Calculations on AsNpTe (#129) with PET-OMat-S (machine-learned potential) yield a volume of 25.3 Å³/atom.
With LDA (VWN), we obtain for BaH3N3Sr5 (#157) (remark: doubtful: it includes the strain energy of another functional's geometry) an energy of mixing from Ba2NH and Sr2NH in the P-3m1 structure of 2.065 meV/atom.